Calculated properties

Within a mean-field microkinetic model on r2SCAN+rVV10//rev-vdW-DF2 (worse than guessing on published processes), thermal ALD, Ni(EtCp)2/H₂O₂, Ni on Ni(111) (doses: 10 Pa for 2 s then 100 Pa for 10 s, with 5 s purges) (remark: this model missed its lab check; the model has no sink for the precursor's carbon, so any that stays limits growth; self-limited growth) is found to have a net Ni growth per cycle (300 °C) of 2.0 atoms/nm² and a net Ni growth per cycle (400 °C) of 2.2 atoms/nm².